{"formula": "Pd3Ni3GeSi2", "sg": "No. 174", "xc": "PBEsol", "length of lattice vector a [Å]": 6.155, "cell length c [Å]": 3.469, "ρ [g/cc]": 9.107, "avg. NN distance rNN [Å]": 2.371}
{"formula": "InGa2B3N6", "sg": "P3m1", "case": "at 4.5 GPa", "xc": "PBE", "length of lattice vector a [Å]": 2.933, "cell length c [Å]": 14.83, "ρ [g/cc]": 5.575, "avg. NN distance rNN [Å]": 1.684, "minimum distance from In to its nearest neighbors [Å]": 2.037, "first-shell In bond distance (max.) [Å]": 2.102}